DFT results

Q: What does r2SCAN+rVV10 give for Mo2STe3 (space group P-3m1) (-2% biaxial strain in the (0001) plane)?
A: The V/N is 23 Å³/atom.

Task: estimate the OFR2 result for LaCuZn2Al (space group Imm2).
Answer: calculated band-gap energy 0.0 eV

Q: What does HSE06 give for Ga2Al2P3As (space group Pmm2) (remark: doubtful: it includes the strain energy of another functional's geometry)?
A: The ΔH_f is -0.6 eV/atom.

Task: estimate the LDA result for NbW3Al4 (space group Pm).
Answer: V/N 15 Å³/atom

Q: What does HSE06 give for MgCuAl (space group I4mm) (lattice fixed to that of MgZnAl)?
A: The calculated band-gap energy is 0.0 eV.

Q: What does MACE-MPA-0 (machine-learned potential) give for Ta4WRu3 (space group P4/mmm)?
A: The lowest optical phonon frequency at Γ (imaginary shown as negative) is 51.44 cm⁻¹.

Task: estimate the LDA result for magnesium telluride (space group P42/mnm) (at 1 gigapascals) (remark: without LO-TO splitting).
Answer: ω_max(Γ) 285 cm⁻¹

Task: estimate the rVV10 result for CaGe3S4 (space group Pm) (biaxial ε_∥ = +2.4%, (010) plane).
Answer: V/N 23 Å³/atom